Compound	Space group	Case	Functional	Remark	Result
monoclinic Ba-Ag-Zn compound Ba₃Ag₂Zn₄	C2/m	-	PET-OMAD-S (machine-learned potential)	-	G_Hill 13.00 GPa; E_VRH 34.60 GPa; Poisson's ratio (Voigt–Reuss–Hill average) 0.331; longitudinal wave velocity of the polycrystalline aggregate 2.937 km/s; shear sound speed (polycrystalline) 1.476 km/s; Θ_D (elastic) 163.3 K
tetragonal Hf-Fe compound Hf₄Fe	I4/m	(100) facet, 3.8 Å thick film	PBEsol+DMFT	-	maximum long-time d-shell magnetic moment in the paramagnetic phase 1.964 Bohr magnetons; max. d-shell μ_inst 2.398 Bohr magnetons; quasiparticle mass renormalisation 2.952
trigonal BO₅PPb	P3₁21	neutral P interstitial, 24-atom supercell	r2SCAN+rVV10	-	net μ_spin per cell 1 Bohr magnetons; highest spin moment of any atom 0.144 Bohr magnetons
W2P3	C2/m	(100) surface, 10.4 Å film	HSE12s	-	calculated band gap 0.00 eV
alpha-P₄Ru	-	(010) facet, 7.0 Å thick film	r2SCAN+rVV10	-	electron affinity (EA) 5.11 eV
trigonal Cs₂LiCrBr₆ (cesium lithium chromium bromide)	P-3m1	(10-10) facet, 12.9 Å thick film	BLYP	-	ionization energy 4.89 eV
rhombohedral Y-Ir-Ga compound Y₂Ir₃Ga	R-3m	neutral Ir-on-Y antisite defect, supercell size: 48 atoms, reference: pure elements	rev-vdW-DF2	doubtful: it includes the strain energy of another functional's geometry	ΔE_f 2.75 eV
triclinic C₂Hf₃N₅Nb₄	P1	O-for-N substitution (site 3 of 5), 1 of 10 replaced	GAM	doubtful: it includes the strain energy of another functional's geometry	energy of substitution -1.87 eV
ScIn2Ga4AlAs8	Pm	-	PET-OMat-S (machine-learned potential)	-	shear sound speed (polycrystalline) 2.315 km/s; Θ_D (elastic) 260.2 K
tetragonal CMn₂Sc₂Si₂	I4/mmm	(100) facet, 5.7 Å thick film	PBEsol	-	total magnetic moment per atom 0.33 μ_B/atom
BaZrN₂ (barium zirconium nitride)	-	thin (100)-oriented layer, around 10 angstroms thick, outermost barium swapped out for calcium	sX-LDA	-	calculated lowest direct bandgap 1.764 eV
orthorhombic S₄Se₄TaW₃	Imm2	neutral Se-on-S antisite defect (next to 1 Ta and 2 W), supercell size: 24 atoms, reference: pure elements	r2SCAN	doubtful: it includes the strain energy of another functional's geometry	ΔE_f 0.53 eV
monoclinic Co₂Ge₃O₈	C2/m	(100) facet, 4.8 Å thick film	r2SCAN+rVV10	-	total magnetic moment per atom 0.46 μ_B/atom
tetragonal CaPt₂AlGe (calcium platinum aluminum germanide)	P4/nmm	-	r2SCAN	-	atomic volume 18.6 Å^3/atom
orthorhombic YPt₄Ge (yttrium platinum germanide)	Pmma	(001) facet, 13.7 Å thick film	r2SCAN+SOC	-	density of states N(E) averaged over approximately E_F ± 0.2 eV 0.414 states/eV per atom
cubic Ba-Pt-Ga compound BaPtGa	P2₁3	(001) facet, 10.2 Å thick film	TM	doubtful: it includes the strain energy of another functional's geometry	γ_surf 0.89 J/m2
monoclinic Sn₅S₆ (tin sulfide)	C2/m	(010) facet, 11.2 Å thick film	HISS	-	calculated band gap 1.33 eV
monoclinic Ag₃Br₃Cl₂	Cm	-	TM	doubtful: it includes the strain energy of another functional's geometry	ΔH_mix relative to Ag₃Cl₅ (C2/m) and Ag₃Br₅ (C2/m) 2.604 meV/atom
TaAlSi (tantalum aluminum silicide)	-	thin (0001)-oriented layer, around 11 angstroms thick, outermost aluminum swapped out for germanium	PBEsol	-	calculated band gap 0.00 eV
orthorhombic Y₃RuO₇ (yttrium ruthenium oxide)	C222₁	Lu-for-Y substitution (6-fold site), 1 of 12 replaced	r2SCAN	not the ground state	net μ_spin per cell 12 Bohr magnetons; highest spin moment of any atom 1.781 Bohr magnetons
orthorhombic HfO₈SiTi₂	Cmm2	(100) facet, 9.6 Å thick film	LDA	-	electron affinity (EA) 6.34 eV
cubic Li₂PtH₆ (lithium platinum hydride)	Fm-3m	Ga-for-Pt substitution, 1 of 8 replaced	r2SCAN	doubtful	energy of substitution 5.20 eV
monoclinic Ti₅Nb₃C₄ (titanium niobium carbide)	Cm	neutral Ti vacancy (site 3 of 4), 24-atom supercell	HSE06	-	density of states N(E) averaged over approximately E_F ± 0.4 eV 0.369 states/eV per atom
monoclinic Cl₄IRb₅	C2/m	(100) facet, 6.8 Å thick film	GW (G0W0 from PBE)	doubtful	calculated lowest direct bandgap 6.192 eV